First-principles data

1. diamond-cubic Ge, Ti<sub>Ge</sub> center, neutral: PBEsol (partly with r2SCAN force constants) + T-matrix (remark: not checked against measurements; from a small supercell, whose images affect the defect strongly; the host's gap nearly or wholly closes in this functional) ν<sub>res</sub>, lowest resonant scattering frequency of phonons, sharp or broad, from phase shifts 1.7 THz
2. hydroxyl-covered monoclinic HfO<sub>2</sub>(-111) with OH densities of 2.3 nm⁻² (terminal) and 2.3 nm⁻² (bridging), N atom (bonded to O and Co) of intact adsorbed Co(CO)3(NO), coverage 0.76 per nm²: r2SCAN ΔSCF on r2SCAN+rVV10 geometries (remark: not checked against measurements; a bond of the surface opens) XPS chemical shift of N 1s vs. N bonded to O and Co in the free Co(CO)<sub>3</sub>(NO) molecule -2.91 eV, initial-state contribution to the N 1s core-level shift relative to N bonded to O and Co in gaseous Co(CO)<sub>3</sub>(NO) -1.30 eV, final-state (screening) part of the N 1s shift relative to N bonded to O and Co in gaseous Co(CO)<sub>3</sub>(NO) -1.61 eV
3. cubic Y<sub>2</sub>O<sub>3</sub> [#206], V<sub>Y</sub> center, on the Y site with 6 O neighbours at a mean 2.28 Å, net spin 2 μB at charge +1 and 1 μB at charge 0: r2SCAN + one-dimensional multiphonon theory with HSE06 coupling (remark: the host also self-traps holes; from an extrapolated curve; such values missed their lab check badly, and real capture can be far faster) hole capture cross section by direct multiphonon emission at 300 K for the defect in charge state 0 8.1e-16 cm²
4. tetragonal Mo5 Si3 [#140], W5Si3-type structure, in shear on (110) along [1-11], other stresses relaxed: DFT (PBEsol) (remark: the same calculation in r2SCAN missed its lab check) theoretical shear strength at the first true-stress peak 19.5 GPa